First-principles data

| compound | space group | case | functional | substitution energy [eV] |
|---|---|---|---|---|
| Hf2CN | R-3m | sulfur incorporated on the nitrogen sublattice, 1 in 7 | SevenNet-l3i5 (machine-learned potential) | 1.38 |